compound, symmetry, system, functional, remark, result
Sr2Zn3, Cmce, "(110) surface, 7.4 Å film", DFT (LDA), -, mean density of states in a window of roughly ±0.2 eV centred on E_F 0.732 states/eV per atom
anatase-type TaNO, -, -, DFT-PBEsol, -, E_f -1.9 eV per atom
Mg2FeGa3, Cmcm, "(110) surface, 9.0 Å film", PBEsol+DMFT, -, maximum long-time d-shell magnetic moment in the paramagnetic phase 1.562 μ_B; maximum equal-time d-shell moment 2.179 μ_B; quasiparticle mass enhancement factor m*/m_b 2.390
Li₂PdZnO₄, P2/m, -, vdW-DF, -, E_f -1.5 eV per atom
AuZn₅, P2₁/m, "(100)-oriented surface, 7.7 Å film", HSEsol, -, mean density of states in a window of roughly ±0.2 eV centred on E_F 0.307 states/eV per atom
alpha-Co, P6₃/mmc, "Be_Co center, 1 in 36", DFT-r2SCAN, doubtful, total magnetic moment per cell 60.3 μ_B
Hf₆CuTe₂, P-62m, -, DFT-HSE06, doubtful: it includes the strain energy of another functional's geometry, E_f -0.4 eV per atom
WMoIr3Co3, P-6m2, "neutral Co vacancy, 24-atom cell", DFT-PBEsol, -, average outward displacement of the defect's nearest neighbors -0.001 Å; largest host-atom relaxation distance 0.064 Å
CuAl2-type FeGe₂, -, "In_Fe center, 1 in 8", MACE-MPA-0 (machine-learned potential), -, energy of substitution 1.6 eV
Sc₂S₂Te, Immm, "(010)-oriented surface, 5.1 Å film", DFT (LDA), doubtful: it includes the strain energy of another functional's geometry, surface energy γ 0.5 J m-2
Ba₂AuO₄, I4/mmm, "(001)-oriented surface, 12.9 Å film", optPBE-vdW, doubtful: it includes the strain energy of another functional's geometry, surface energy γ 0.6 J m-2
CdGaNO, Pca21, "(110) surface, 8.9 Å film", HISS, -, ionization potential (IP) 6.2 eV